DFT results

Calculations on a Zn atom (bonded to 5 O; to 4 O without the defect; 3.40 Å from the defect) at interstitial H (charge -1; as a hydroxyl; nearest metals Ga at 2.4 Å, Ga at 2.5 Å, Zn at 2.8 Å, Ga at 2.8 Å and Zn at 3.3 Å) in amorphous Ga-Zn oxide (Ga:Zn = 1:2) with r²SCAN (remark: such values missed their lab check; a learned potential made the glass; it may ionize in a larger cell; metals trap two of the electrons, and in HSE06 such forms are almost never as stable as charge +1; includes a lasting rearrangement of the glass) yield a C_Q(⁶⁷Zn) of -20.8 MHz and a η (EFG) of 0.87.
Calculations on a Zn atom (neighbours O at 1.91, 1.98 and 2.06 Å; H at 1.65 Å; nearest metal Zn at 2.69 Å; 1.65 Å from the defect) at an O vacancy holding one H (charge +1; as H on metal; the missing O was bonded to 1 In and 3 Zn; nearest metals Zn at 2.0 Å, Zn at 2.1 Å, In at 2.4 Å, Zn at 2.8 Å and Zn at 3.4 Å) in amorphous oxide of In and Zn in the atomic ratio 1:3 with r²SCAN (remark: such values missed their lab check; a learned potential made the glass) yield a C_Q(⁶⁷Zn) of 14.2 MHz and a η (EFG) of 0.55.
With HSE06 on r²SCAN geometries, we obtain for a Zn atom (bonded to 4 O; 2.95 Å from the defect) at an O vacancy holding one H (charge -1; as H on metal; the missing O was bonded to 1 In, 1 Ga and 2 Zn; nearest metals Zn at 1.6 Å, Zn at 1.8 Å, Ga at 2.2 Å, In at 2.3 Å and Zn at 2.6 Å) in amorphous In-Ga-Zn oxide (In:Ga:Zn = 1:3:6) (remark: such values missed their lab check; a learned potential made the glass; it may ionize in a larger cell; metals trap two of the electrons, and in HSE06 such forms are almost never as stable as charge +1) a C_Q(⁶⁷Zn) of 19.2 MHz.
With HSE06 on r²SCAN geometries, we obtain for a Zn atom (bonded to 4 O at 1.94 to 2.11 Å) in amorphous oxide of In and Zn in the atomic ratio 1:5 (defect-free, quenched sample 5) (remark: such values missed their lab check; a learned potential made the glass) a C_Q(⁶⁷Zn) of -19.7 MHz.
With LAK on r²SCAN geometries, we obtain for a Zn atom (neighbours O at 1.83, 1.85 and 2.01 Å; nearest metal In at 2.82 Å; 3.11 Å from the defect) at interstitial H (charge +1; as a hydroxyl; nearest metals Zn at 2.5 Å, In at 2.6 Å, In at 2.7 Å, In at 3.1 Å and Zn at 3.1 Å) in amorphous oxide of In and Zn in the atomic ratio 2:1 (remark: such values missed their lab check; a learned potential made the glass; includes a lasting rearrangement of the glass) a C_Q(⁶⁷Zn) of 49.6 MHz and a η (EFG) of 0.77.
With HSE06 on r²SCAN geometries, we obtain for a Zn atom (bonded to 4 O; 2.31 Å from the defect) at an O vacancy holding two H (charge +2; as one H on metal and a hydroxyl; the missing O was bonded to 3 In and 1 Zn; nearest metals In at 2.1 Å, In at 2.3 Å, Zn at 2.3 Å, In at 2.6 Å and Ga at 3.3 Å) in In-Ga-Zn oxide (amorphous, 4:1:1 metal atomic ratio) (remark: such values missed their lab check; a learned potential made the glass) a C_Q(⁶⁷Zn) of 47.1 MHz.
With r²SCAN, we obtain for a Zn atom (bonded to 5 O; 2.36 Å from the defect) at interstitial H (charge -1; as a hydroxyl; nearest metals Zn at 2.4 Å, Zn at 2.4 Å, Zn at 2.4 Å, Ga at 2.6 Å and In at 2.7 Å) in In-Ga-Zn oxide (amorphous, 5:1:6 metal atomic ratio) (remark: such values missed their lab check; a learned potential made the glass; it may ionize in a larger cell; metals trap two of the electrons, and in HSE06 such forms are almost never as stable as charge +1; includes a lasting rearrangement of the glass; the sign means little, as η is near 1) a C_Q(⁶⁷Zn) of -19.6 MHz and a η (EFG) of 0.90.
Calculations on a Zn atom (neighbours O at 1.91, 1.96, 2.04 and 2.05 Å; nearest metal Ga at 2.98 Å; 2.41 Å from the defect) at interstitial H (charge +1; as a hydroxyl; nearest metals Zn at 2.4 Å, Ga at 2.5 Å, In at 2.7 Å, Zn at 2.8 Å and Zn at 2.9 Å) in In-Ga-Zn oxide (amorphous, 1:2:1 metal atomic ratio) with LAK on r²SCAN geometries (remark: such values missed their lab check; a learned potential made the glass) yield a C_Q(⁶⁷Zn) of 27.1 MHz and a η (EFG) of 0.44.